trigonal SrBAsO5 in P3121 | r2SCAN meta-GGA | mean Bader basin volume V_Bader of Sr 16.7 Å³ | mean Bader basin volume V_Bader of B 1.2 Å³ | mean Bader basin volume V_Bader of As 7.8 Å³ | mean Bader basin volume V_Bader of O 14.8 Å³
tetragonal rubidium palladium uranium sulfide (Rb2Pd4U6S17) in P4/mnc | r2SCAN meta-GGA | principal component of the electric field gradient at the rubidium site 2.67 ×10²¹ V/m² | EFG asymmetry parameter η at the Rb site 0.00 | absolute value of eQV_zz/h at the rubidium nucleus 8.63 MHz | highest nuclear quadrupole resonance frequency of rubidium 4.32 MHz
cubic Tl2MnGeF6 in Fm-3m | r2SCAN+U | E_f -2.27 eV atom⁻¹
tetragonal Ti-Pt-Cu compound Ti2Pt2Cu in P4/mbm | r2SCAN meta-GGA | ρλ product along the least favorable axis 20.6 ×10⁻¹⁶ Ω m²
monoclinic EuBS3O12 in C2/c | r2SCAN meta-GGA | effective density of states at the valence band edge at room temperature 7.9e+20 cm⁻³ | energy separation to the next valence band of the same spin 0.00 eV | energy offset to the valence-band maximum of the other spin channel 0.08 eV
orthorhombic nickel gallium aluminum oxide (NiGaAlO4) in Imma | r2SCAN+U | linear pressure coefficient of Eg 22.9 meV/GPa | computed change in band gap per unit volumetric strain -5.01 eV | computed rate of change of the minimum vertical gap with the natural logarithm of volume -5.01 eV | slope of ln(magnetic moment) vs. ln(volume) 0.01 | modulus of hydrostatic compression 219 GPa
La3Zn8 in Immm | r2SCAN meta-GGA | Zn–Zn nearest-neighbor distance 2.52 Å | NN La–Zn separation 3.25 Å
Nb12VAl3 in Pmmm | r2SCAN meta-GGA | magnetic moment on the vanadium atom 0.95 μB
tetragonal barium scandium platinum arsenide (Ba2ScPt7As3) in I-4m2 | r2SCAN meta-GGA | V/N 19.8 A^3/atom
orthorhombic scandium oxide (ScO) in Pmmn | r2SCAN meta-GGA | small-sphere absorption in water over the 400–700 nm range 23 μm²/μm³ | small-sphere absorption in water over the 700–1350 nm range 11 μm²/μm³
tetragonal Mo-Co-Ru compound Mo2CoRu in I4/mmm | r2SCAN meta-GGA | NN Mo–Co separation 2.68 Å | NN Mo–Ru separation 2.68 Å
monoclinic lanthanum gold germanide (La4Au5Ge2) in P2/m | r2SCAN meta-GGA | partial DOS of La 5d states at EF per eV and La atom 0.81 | partial DOS of La 4f states at EF per eV and La atom 0.10 | partial DOS of Au 5d states at EF per eV and Au atom 0.070 | partial DOS of Ge 4s states at EF per eV and Ge atom 0.027 | partial DOS of Ge 4p states at EF per eV and Ge atom 0.46
monoclinic Rb2AgHCl6 in P21/c | r2SCAN+rVV10 | Cl 3p electron count per atom (filled states) 5.5 | VBM-referenced center of mass of the occupied Cl 3p partial DOS -1.30 eV
karrooite (MgTi2O5) | r2SCAN meta-GGA | electron band mass 2.20 m₀
MgCu2In2 in Pmmn | r2SCAN meta-GGA | Cu 3d electron count per atom (filled states) 9.8 | EF-referenced center of mass of the occupied Cu 3d partial DOS -3.46 eV | In 5s electron count per atom (filled states) 1.3 | EF-referenced center of mass of the occupied In 5s partial DOS -5.86 eV | In 5p electron count per atom (filled states) 2.6 | EF-referenced center of mass of the occupied In 5p partial DOS -3.10 eV
orthorhombic V12Si3As in Pmmm | r2SCAN meta-GGA | partial DOS of V 3d states at EF per eV and V atom 1.42 | partial DOS of Si 3p states at EF per eV and Si atom 0.16 | partial DOS of As 4s states at EF per eV and As atom 0.012 | partial DOS of As 4p states at EF per eV and As atom 0.082
tetragonal Mn-Al compound MnAl3 in I4/mmm | r2SCAN meta-GGA | net spin moment 0.00 Bohr magnetons per atom
trigonal nickel rhodium fluoride (NiRhF6) in P312 | r2SCAN+U | shear modulus 40.8 GPa | Young's modulus 105 GPa | Poisson ratio (ν) 0.29 | crystallographic density Dx 4.99 g/cc | modulus of hydrostatic compression 81.9 GPa | universal elastic anisotropy index 0.49
rhombohedral scandium bismuth phosphide (Sc2BiP) in R-3m | r2SCAN meta-GGA | interband imaginary permittivity ε″ at 0.5 eV 16 | interband imaginary permittivity ε″ at 0.75 eV 12 | interband imaginary permittivity ε″ at 1 eV 13 | interband imaginary permittivity ε″ at 1.25 eV 12 | interband imaginary permittivity ε″ at 1.5 eV 11 | interband imaginary permittivity ε″ at 2 eV 13
orthorhombic Ba-Pd-Ga compound BaPd5Ga2 in Immm | r2SCAN meta-GGA | free-carrier plasma energy without interband screening 3.95 eV | minimum unscreened plasma energy over polarizations 3.29 eV | plasmonic quality factor −ε1/ε2 at 633 nm 0.07 | solar-weighted absorptance of an optically thick sample 42 % | T_lum (film thickness 10 nm) 21 % | hyperbolic window width 0.00 eV
tetragonal copper iron oxide (Cu2FeO4) in I41/amd | r2SCAN+U | computed E_CBM − E_VBM in the gapped spin channel 0.81 eV
orthorhombic lead copper neptunium sulfide (Pb2CuNpS5) in Cmc21 | r2SCAN meta-GGA | NN Cu–S separation 2.27 Å | NN Np–S separation 2.59 Å | NN Pb–S separation 2.85 Å
hexagonal titanium phosphide (Ti5P3) in P63/mcm | r2SCAN meta-GGA | Ti 3d electron count per atom (filled states) 3.1 | EF-referenced center of mass of the occupied Ti 3d partial DOS -2.11 eV | P 3p electron count per atom (filled states) 3.8 | EF-referenced center of mass of the occupied P 3p partial DOS -4.57 eV
TiSn2O4 in P42/mbc | r2SCAN meta-GGA | principal component of the electric field gradient at the titanium site 1.87 ×10²¹ V/m² | EFG asymmetry parameter η at the Ti site 0.42 | absolute value of eQV_zz/h at the titanium nucleus 11.2 MHz | highest nuclear quadrupole resonance frequency of titanium 2.35 MHz | principal component of the electric field gradient at the tin site -23.3 ×10²¹ V/m² | EFG asymmetry parameter η at the Sn site 0.37